{"compound": "Fe4Co3Pd", "space_group": "Im-3m", "system": "+1.5% uniaxial strain along [111]", "method": "SevenNet-l3i5 (machine-learned potential)", "energy difference ΔE with respect to the unstrained lattice [meV per atom]": 1.698, "σ_uniaxial (tensile > 0) [GPa]": 2.898}
{"compound": "InSb", "system": "+3% biaxial strain in the (001) plane, other dimensions held", "method": "GGA-PBEsol", "energy difference ΔE with respect to the unstrained lattice [meV per atom]": 16.93, "mean in-plane stress σ_∥ (positive = tensile) [GPa]": 2.453}
{"compound": "Na5AgF6", "space_group": "P2/m, No. 10", "system": "+0.8% uniaxial strain along [100]", "method": "GGA-PBE", "energy difference ΔE with respect to the unstrained lattice [meV per atom]": 0.130, "σ_uniaxial (tensile > 0) [GPa]": 0.481}
{"compound": "quartz (SiO2)", "space_group": "P3_221, No. 154", "system": "+0.8% biaxial strain in the (0001) plane", "method": "GGA-PBE", "energy difference ΔE with respect to the unstrained lattice [meV per atom]": 0.166, "mean in-plane stress σ_∥ (positive = tensile) [GPa]": 0.635}